Simulation summary

With DD-r²SCAN, we obtain for N on Si's site in beta-Si3N4 in P63/m (net spin 1 μB at charge 0 and 0 μB at charge -1, in a metastable form at charge 0) a total mass-weighted distortion ΔQ (0/-1) of 0.99 amu^½ Å and a max. atomic displacement, 0/-1 of 0.10 Å.
With HISS, we obtain for the Si_Hf defect in monoclinic HfO2 (net spin 1 μB at charge +1 and 0 μB at charge 0) a total mass-weighted distortion ΔQ (+1/0) of 3.44 amu^½ Å and a max. atomic displacement, +1/0 of 0.27 Å.
Calculations on the Ir_Ga defect in Ga1 N1 (net spin 2 μB at charge 0 and 3 μB at charge -1) with HISS yield a total mass-weighted distortion ΔQ (0/-1) of 2.17 amu^½ Å and a max. atomic displacement, 0/-1 of 0.23 Å.
Calculations on the Pt_i defect in α-quartz SiO2 (net spin 1 μB at charge -1 and 0 μB at charge -2, in a metastable form at charge -2) with DD-r²SCAN (remark: one charge is never the lowest (negative U)) yield a total mass-weighted distortion ΔQ (-1/-2) of 6.75 amu^½ Å and a max. atomic displacement, -1/-2 of 0.38 Å.
Calculations on the Cu_Si defect in 4H-SiC in P63mc (on the hexagonal site of Si, net spin 1 μB at charge -2 and 0 μB at charge -3) with HISS yield a total mass-weighted distortion ΔQ (-2/-3) of 0.52 amu^½ Å and a max. atomic displacement, -2/-3 of 0.06 Å.
With HSE06, we obtain for the v_P defect in In1 P1 (net spin 0 μB at charge +3 and 1 μB at charge +2) (remark: one charge is never the lowest (negative U)) a total mass-weighted distortion ΔQ (+3/+2) of 6.98 amu^½ Å and a max. atomic displacement, +3/+2 of 0.33 Å.
With DD-r²SCAN, we obtain for vanadium replacing Ga in monoclinic Ga1 In1 O4 Zn1 in P2/m (with its cations ordered, net spin 1 μB at charge +1 and 2 μB at charge 0) a total mass-weighted distortion ΔQ (+1/0) of 3.08 amu^½ Å and a max. atomic displacement, +1/0 of 0.30 Å.
Calculations on a nearest-neighbor H_i–Sn_Si pair in Si (net spin 0 μB at charge +1 and 1 μB at charge 0, in a metastable form at charge +1) with HISS (remark: one charge is never the lowest (negative U)) yield a total mass-weighted distortion ΔQ (+1/0) of 2.90 amu^½ Å and a max. atomic displacement, +1/0 of 0.25 Å.
With r2SCAN, we obtain for the Cr_Al defect in α-Al2O3 in R-3c (net spin 2 μB at charge +1 and 3 μB at charge 0) a total mass-weighted distortion ΔQ (+1/0) of 0.90 amu^½ Å and a max. atomic displacement, +1/0 of 0.08 Å.
Calculations on the S_Si defect in zinc-blende Si0.5Ge0.5 (an ordered alloy, net spin 1 μB at charge +1 and 0 μB at charge 0) with HISS yield a total mass-weighted distortion ΔQ (+1/0) of 0.52 amu^½ Å and a max. atomic displacement, +1/0 of 0.01 Å.